Q: What does SCAN+rVV10 give for Ag3Cs4CuPo4 (space group I-42m, #121) (remark: doubtful: it includes the strain energy of another functional's geometry)?
A: The formation energy is -0.48 eV per atom.

Q: What does HSE06 hybrid DFT give for RbBaBO3 (space group C2/m) (remark: doubtful: it includes the strain energy of another functional's geometry)?
A: The formation energy is -2.47 eV per atom.

Task: estimate the HSE06 hybrid DFT result for ordered In0.4Ga0.4Al0.2As (space group R3m, #160).
Answer: formation energy -0.43 eV per atom

Task: estimate the RPA@r²SCAN result for O2ScTa (space group R3m, #160) (remark: doubtful: it includes the strain energy of another functional's geometry).
Answer: formation energy -2.14 eV per atom